neptunium diboride (space group P6/mmm, #191) was studied in PBEsol, where its stiffness matrix element C33 equals 513.3 GPa, its stiffness matrix element C44 equals 268.9 GPa, its largest local magnetic moment (spin contribution) equals 1.479 Bohr magnetons, its Voigt-Reuss-Hill Poisson ratio ν_VRH equals 0.107, its aggregate compressional wave velocity V_P equals 5.941 km s⁻¹ and its polycrystalline transverse sound velocity equals 3.942 km s⁻¹.

Within LDA, ZnHfO3 (space group R-3, #148) (remark: doubtful) is found to have an orientationally averaged effective hole mass (harmonic average) of 1.592 m_e.

C4H4N8O2 (space group P21/c, #14) (+1.2% uniaxial deformation along [001]) was studied in r2SCAN+D3(BJ) (remark: doubtful), where its orientationally averaged effective hole mass (harmonic average) equals 3.212 m_e.

Within r²SCAN, TaNi4Al3 (space group P4/mmm, #123) is found to have a bulk modulus K of 189 GPa.

Within r²SCAN, Pb4PtSe2Te3 (space group I4mm, #107) is found to have a formation energy per atom of -0.4 eV/atom.

ordered Mg0.25Zn0.75Se0.25Te0.75 (space group R3m, #160) (in the MgCd3SeTe3 lattice) was studied in SG4, where its computed lowest direct band-gap energy E_dir equals 0.771 eV.

Within HSE06, Ta3N5 (space group Cmcm) (-3% uniaxial strain along [001]) is found to have a computed lowest direct band-gap energy E_dir of 2.395 eV.

Within PET-OMAD-S (machine-learned potential), Ga4Al2As3Bi3 (space group P3m1) (remark: without LO-TO splitting) is found to have a highest Γ-point phonon frequency of 302 cm⁻¹.

V2NbGa2 (space group P4/mbm, #127) was studied in r²SCAN, where its density of states N(E) averaged over approximately E_F ± 0.2 eV equals 0.480 states/eV per atom, its Hill-averaged shear modulus G_H equals 78.95 GPa, its Young's modulus (Voigt–Reuss–Hill average) equals 205.4 GPa, its stiffness matrix element C11 equals 246.3 GPa, its stiffness matrix element C12 equals 182.0 GPa and its stiffness matrix element C13 equals 109.9 GPa.

Within r²SCAN, La2Ir3CuAl4 (space group P-4m2, #115) is found to have an a of 4.233 Å, a unit-cell edge length c of 10.52 Å, a ρ of 9.042 g cm⁻³ and an avg. NN distance r_NN of 2.654 Å.

Within r²SCAN, Fe3Sn (space group P63/mmc) (-0.5% biaxial strain in the (10-10) plane) is found to have a density of states N(E) averaged over approximately E_F ± 0.2 eV of 0.533 states/eV per atom, a spin polarisation of the electronic states near the Fermi level of -32.82 % and a largest local magnetic moment (spin contribution) of 2.778 Bohr magnetons. As measured, unstrained Fe3Sn (D0_19, P63/mmc) has an ordered moment of 2.27 μB (for Fe, 77 K).

Within PBEsol, CaNi2As2 (space group P4/nmm, #129) (ε_biax = -4.5% in the (001) plane, all other strains zero) (remark: doubtful: the k-mesh, or the interpolation on it, may be too coarse) is found to have a density of states N(E) averaged over approximately E_F ± 0.2 eV of 0.530 states/eV per atom.

CrMoP2 (space group P-6m2, #187) (ordering with P-6m2 symmetry, 19% of pairs unlike) was studied in HSE06 (remark: doubtful: it includes the strain energy of another functional's geometry), where its formation energy per atom equals -0.4 eV/atom.

Sc3InAl2N6 (space group Amm2, #38) was studied in HSE06, where its largest N–ligand distance in the first coordination shell equals 2.353 Å.

YAu3O6 (space group C2/m, #12) was studied in PBEsol, where its lowest optical phonon frequency at Γ (imaginary shown as negative) equals 73.36 cm⁻¹.

CuAgGa2Se4 (space group Aem2) was studied in PET-OMAD-S (machine-learned potential), where its formation energy per atom equals -0.4 eV/atom.

Within BLYP, Nb3Co4Ge2Si2 (space group Immm, #71) is found to have a density of states N(E) averaged over approximately E_F ± 0.4 eV of 0.651 states/eV per atom.

Within r²SCAN, Ta5BSn3 (space group P63/mcm) is found to have a computed VBM–CBM gap of 0.0 eV.

NiAuCuIn (space group P4222, #93) was studied in PET-OMat-S (machine-learned potential), where its Γ-point frequency of the computational cell's topmost phonon branch equals 200.9 cm⁻¹ and its ΔE relative to the F-43m configuration equals -0.748 meV per atom.

GaSeBr7 (space group Pc, #7) (+1% uniaxial deformation along [100]) was studied in rev-vdW-DF2 (remark: doubtful), where its orientationally averaged effective hole mass (harmonic average) equals 3.009 m_e.

TaWIr3Co3 (space group Amm2, #38) (P = 20 GPa) was studied in PBEsol, where its net spin moment equals 0.0 μB per atom.

Within PBEsol, Ag2Te2O7 (space group Imma, #74) is found to have a volume per atom of 13 Å³ per atom.

Within r²SCAN, Cu2Si2PBi3 (space group C2, #5) is found to have a formation energy per atom of 0.2 eV/atom.

perovskite yttrium orthochromite (+1.6% [100] uniaxial strain, lateral dimensions fixed) was studied in HSE06 (remark: not the ground state), where its net spin moment equals 0.6 μB per atom.